Calculated properties

Crystal, Case, Functional, Remark, Isotropic ¹¹⁵In hyperfine coupling [MHz], Principal ¹¹⁵In hyperfine value (smallest in size) [MHz], Principal ¹¹⁵In hyperfine value (middle in size) [MHz], Principal ¹¹⁵In hyperfine value (largest in size) [MHz]
low-density amorphous InGaZnO₄ (5.24 g/cm³), "In atom (neighbours O at 2.11, 2.15, 2.16, 2.19, 2.27 and 2.35 Å; nearest metal In at 3.14 Å; 4.57 Å from the defect) at an O vacancy holding one H (charge 0; as H on metal; the missing O was bonded to 2 In and 2 Zn; nearest metals Zn at 1.8 Å, Zn at 2.0 Å, Ga at 3.3 Å, In at 3.3 Å and In at 3.4 Å)", DFT (r2SCAN), not checked against measurements; a learned potential made the glass; it may ionize in a larger cell; this method's Ga and In couplings were 30 to 70% too small in two measured radicals; the isotropic part lacks core polarization; this form is never the stable one in HSE06, 141, 139, 140, 143